Computed values

Crystal & Symmetry & Case & Functional & Remark & Result \\
\hline
monoclinic Ba2BiNbO6 & C2/m & - & PBEsol & doubtful & reciprocal of the direction-averaged inverse hole effective mass 0.398 m_e \\
monoclinic Ga5AlN5As & Cm & V_N^{0} (site 2 of 5), periodic cell with 36 atoms & HSE06 & - & density of states within about 0.4 eV of the Fermi energy 0.094 states/eV per atom \\
AgBiSF2 & Cmcm & (100) surface, 3.8 Å film & HISS+SOC & doubtful: it includes the strain energy of another functional's geometry & surface energy σ 0.10 J/m² \\
orthorhombic AgRhF4 & Cmmm & Pd_Rh, Pd doping level: 12.5% & HSE06 & - & calculated highest occupied to lowest unoccupied eigenvalue gap 1.148 eV; total spin magnetic moment of the cell 1 Bohr magnetons; maximum atom-resolved spin moment 0.778 Bohr magnetons \\
tetragonal U2SiGeO8 & I-4 & - & PBEsol+SOC & - & maximum atom-resolved spin moment 1.638 Bohr magnetons; maximum on-site orbital magnetic moment (absolute value) 2.279 Bohr magnetons; ΔH_mix relative to UGeO4 (I41/a) and USiO4 (I41/a) 5.712 meV per atom \\
tetragonal AgGaS2 & - & Nb_Ga, 1 in every 8 substituted & PBEsol & - & ΔE_sub 1.02 eV \\
AgZn2Ga & R3m & - & rMS-RPBEl & - & density of states within about 0.4 eV of the Fermi energy 0.281 states/eV per atom \\
orthorhombic NbPtSi (010) surface & Pnma & 3.8 Å thick & HISS & - & workfunction 4.51 eV \\
Ti3InN & C2/m & - & r2SCAN & - & volume per atom 15.0 Å³ per atom \\
monoclinic Cs2ZnSbH & P2_1/m & - & r2SCAN & - & volume per atom 36.2 Å³ per atom \\
tetragonal SrMgZn (001) surface & P4/nmm & 8.0 Å thick & PBEsol & - & workfunction 2.36 eV \\
hexagonal Ba4CaInAl5 & P-6m2 & In_Ca^{0}, 44-atom host supercell, chemical potentials taken from the elemental phases & SevenNet-l3i5 (machine-learned potential) & - & defect formation energy 0.11 eV \\
monoclinic Ge7S2Se4Te & Cm & Te_S^{0} (site 1 of 2), periodic cell with 42 atoms & PBEsol & - & calculated highest occupied to lowest unoccupied eigenvalue gap 0.172 eV \\
CaPtAl & Pbcm & (010) surface, 15.1 Å film & PBEsol & - & workfunction 3.43 eV \\
monoclinic NbWMoSe6 & Cm & As_Se (site 3 of 6), 1 in every 18 substituted & HSE12s & - & density of states within about 0.4 eV of the Fermi energy 0.298 states/eV per atom \\
tetragonal TaNbW2 (110) surface & P4/mmm & 9.1 Å thick & vdW-DF3-opt1 & - & workfunction 4.85 eV \\
hexagonal La2CuZnSi2 & P-6m2 & Si_Cu^{0}, 24-atom host supercell, chemical potentials taken from the elemental phases & optB88-vdW & doubtful: it includes the strain energy of another functional's geometry & defect formation energy -0.91 eV \\
monoclinic In3PAs2 & Pm & - & PET-OMat-S (machine-learned potential) & - & Debye temperature from elastic wave velocities 252.0 K \\
triclinic Ba2Se3 (001) surface & P-1 & 13.0 Å thick & PET-OMAD-S (machine-learned potential) & - & surface energy σ 0.26 J/m² \\
monoclinic HfNb2Sn & P2_1/m & - & PBEsol & - & formation energy from the elements -0.21 eV atom⁻¹ \\
Co2Cu5 & C2/m & (100) surface, 8.2 Å film & r2SCAN & - & workfunction 4.62 eV \\
Fe3Pt & - & (100) film, about 7 Å thick, with Mn for the outermost Fe & HSE06 & - & workfunction 3.93 eV \\
monoclinic TiSi3C4 & Cm & - & HSE06 & - & calculated band gap 2.65 eV \\
orthorhombic AlAsO4 (100) surface & Cmmm & 6.0 Å thick & MACE-MPA-0 (machine-learned potential) & - & surface energy σ 1.45 J/m² \\
rhombohedral Ta2NbWC3 & R3m & Ta_W^{0}, periodic cell with 28 atoms & r2SCAN & - & density of states within about 0.4 eV of the Fermi energy 0.341 states/eV per atom \\
Ag8In2Sn & P-1 & neutral In vacancy, 33-atom cell & PBEsol & - & density of states within about 0.4 eV of the Fermi energy 0.284 states/eV per atom \\
PtAu5Ag4 & P4/mmm & Cd substituting for Ag (site 1 of 2), 1 in 16 & r2SCAN & - & density of states within about 0.4 eV of the Fermi energy 0.340 states/eV per atom \\
tetragonal Co2ZnGe & P4/mmm & - & r2SCAN & - & formation energy from the elements 0.02 eV atom⁻¹ \\
rhombohedral HoOF (0001) surface & - & 12.5 Å thick & PBEsol & doubtful: the run may have ended in a false, metastable or unconverged electronic or spin state & E_vac − E_CBM 4.83 eV \\
orthorhombic KLiBr2 (010) surface & Cmcm & 14.5 Å thick & r2SCAN & - & E_vac − E_CBM 2.05 eV \\
Zr3AlC2 MAX phase & - & - & SG4 & - & density of states within about 0.4 eV of the Fermi energy 0.321 states/eV per atom \\
cubic YScIrZn & F-43m & - & r2SCAN & - & formation energy from the elements -0.70 eV atom⁻¹ \\